First-principles data

h-boron nitride, Mg-vacancy pair (Mg_B–Va_B), at the measured lattice, charge -2, atom: Mg with 4 N at 1.89 to 2.47 Å, part of the defect
functional: r2SCAN meta-GGA
net Bader charge on Mg in the ground state: 1.63 e

hafnium mononitride (Fm-3m, no. 225), Mg diffusion by exchange with a vacancy, on Hf's site, paired with a vacancy of Hf
functional: r2SCAN meta-GGA
QB(Mg, TS) from Bader charge analysis: 1.70 e
magnetic moment of Mg at the transition state: 0 μ_B
relaxation volume ΔV_rel at the transition state: 2.2 Å3
minimum Mg-N distance at the transition state: 2.06 Å
minimum Mg-Hf distance at the transition state: 2.62 Å

rhombohedral LaAlO3 (R-3c), Mg on Al's site next to interstitial H, charge -2, atom: Mg with 6 O at 1.99 to 2.06 Å and 1 H at 2.09 Å, part of the defect
functional: r2SCAN meta-GGA
net Bader charge on Mg in the ground state: 1.67 e

MoSi2 (I4/mmm), Mg migration by the vacancy mechanism, on Si's site, paired with a vacancy of Si
functional: r2SCAN meta-GGA
magnesium Bader net charge in the minimum-energy state: 1.58 e
magnetic moment of Mg in the lowest-energy state: 0 μ_B
ΔV_rel (ground state): 3.1 Å3
shortest Mg-Si distance in the lowest-energy state: 2.57 Å
shortest Mg-Mo distance in the lowest-energy state: 2.62 Å